When Ca2Ga2O5 (space group Ima2) is calculated with hybrid DFT (HSE06), the electronic contribution to the dielectric constant is 3.44, the refractive index n is 1.85, the birefringence δ is 0.023, the R (below E_g) is 0.090 and the high-frequency polarizability α_∞ is 11.6 Å³ per formula unit.
When In7Te10 (space group #155) is calculated with r²SCAN+rVV10, the average In vibrational frequency ω_av is 114 cm⁻¹ and the average Te vibrational frequency ω_av is 98 cm⁻¹.